transition-state theory on r²SCAN+rVV10 gives the reaction O-H* + RuO4 → O-RuO3(OH)* at a full inhibitor layer of 1,2,4-triazole (bound by triazole + OH* → C2H2N3* + H2O; 3.4 per nm²), less one molecule per cell, on amorphous SiO2 surface with an OH density of 4.1 nm⁻² (1.45 nm² cell, gas at 10 Pa) (remark: not checked against measurements; one patch of a glass that a learned potential made; the slab has a lower form; with estimated vibrations) a log10 of the forward prefactor in s⁻¹ at 250 °C, with the adsorbed state as the initial state of 11.2 and a log10 of the first-order rate constant for reaction of the adsorbed species, in s⁻¹, at 250 °C of -0.9.